DFT results

1. ordered La3In0.5Ga0.5 (No. 123): r2SCAN+rVV10 (remark: the magnetic order is undecided) highest magnetic moment on any atom 0.12 μ_B, saturation magnetisation μ_0M_s 0.04 T, magnitude of the spin polarisation of the Fermi-level density of states 11 %, energy of the lowest non-ferromagnetic order relative to the ferromagnetic state 1 meV per magnetic atom
2. Hf2Zr3Ir3N (No. 193): r²SCAN magnetic moment per atom 0.00 μ_B/atom